Simulation summary

formula	symmetry	functional	V/N [Å³ per atom]
NaAuSb	F-43m	r2SCAN	23.9